We ran r2SCAN on wurtzite Al0.75Sc0.25N with 4.17% Ca and 4.17% Si on the cation sublattice (fully relaxed, single Al32Sc12Si2Ca2N48 SQS, single domain) (remark: the same calculation in r2SCAN+rVV10 missed its lab check) and found that its d33 is 13.8 pm/V, its d31 is -5.2 pm/V, its d15 is -3.0 pm/V and its d33,f of a substrate-clamped film along the c axis is 8.56 pm/V. We ran CCSD(T)//ωB97X-D3(BJ) on the GaBr2⁻ + Cl dissociation channel of electron attachment to an isolated GaClBr2 molecule (remark: not checked against measurements) and found that its minimum energy thermochemically required for the reaction at 0 K is 0.92 eV. When an F atom (in C5HF6O2; bonded to C, and to Hf of the surface) of reacted hexafluoroacetylacetone (enol) (split into C5HF6O2 (on Hf) and H (on O)) on clean (-111) face of HfO2 in the monoclinic phase (coverage 0.76 × 10¹⁴ cm⁻²) is calculated with r2SCAN ΔSCF on r2SCAN+rVV10 geometries (remark: not checked against measurements; other products may be lower), the F 1s binding energy shift relative to F bonded to C in gas-phase hexafluoroacetylacetone (1.34 Å from its heavy neighbor) is -0.76 eV, the initial-state part of the F 1s shift (relative to F bonded to C in gaseous Hhfac, 1.34 Å from its heavy neighbour) is 0.82 eV and the final-state (screening) part of the F 1s shift (relative to F bonded to C in gaseous Hhfac, 1.34 Å from its heavy neighbour) is -1.58 eV. We ran ωB97M-V//ωB97X-D3(BJ) on the gas-phase dissociative ionization e⁻ + CH2ClI → CHClI + H⁺ + 2 e⁻ and found that its minimum energy thermochemically required for the reaction at 0 K is 17.53 eV. When an adlayer of atomic O on Hf/N-terminated HfN(100) (1.03 nm² cell) is calculated with harmonic free energies on RPBE//rev-vdW-DF2 (remark: not checked against measurements; rough, and ignores reactions; a lower bound, as no denser layer was counted), the θ_eq at 200 °C and 10 Pa O2 is 6.8 per nm², the θ_eq at 300 °C and 10 Pa O2 is 6.8 per nm² and the θ_eq at 400 °C and 10 Pa O2 is 6.8 per nm². When the breaking of the Si-Si bond in SiH2-SiH2 by HF2⁻ in water (amorphous silicon modeled as the ring SiH2(SiH2)3) (3 additional explicit H₂O, etchant at 1 mol L⁻¹, associative reaction path) is calculated with ωB97M-V/SMD//B3LYP-D4 (remark: this method missed its lab check; no saddle was found, so a constrained structure stands in for it), the electronic energy of the third transition state relative to the separated reactants (Si-F forms and 2 H transfers) is -13.6 kJ/mol. When N on C's site next to a vacancy of C in 4H-SiC (space group P63mc) (4H polytype, charge 0, spin 1/2, on the hexagonal site of C and the quasi-cubic site of C, about Cs symmetry, nucleus: C with 4 Si at 1.87 to 1.89 Å, 1.88 Å from the atom with the most spin, mean of 2 alike) is calculated with PBEsol on HSE06 geometries, the A_iso(¹³C) is 5.64 MHz, the anisotropic ¹³C HFC A_aniso (A∥ = A_iso + 2A_aniso) is 1.93 MHz and the integrated spin magnetization in the atom's Voronoi volume is 0.018 electrons. We ran PBEsol ΔSCF on r2SCAN+rVV10 geometries on a surface O atom (bonded to H and Al, and to Mo of the adsorbate; level with the adsorbate-free surface's top heavy atom) beside the adsorbed product of the step O-H* + MoO2Cl2 → O-MoO2Cl* + HCl on AlN(10-10) with coadsorbed OH and H, one on each first-layer Al and N atom, respectively (coverage 1.08 × 10¹⁴ cm⁻²) (remark: its lab check passed, but had no case like this; the surface is metastable, as it has a lower form; the product may have lower forms) and found that its O 1s BE (vs. E_vac of the adsorbate-free surface, one-point calibration to experiment) is 536.59 eV.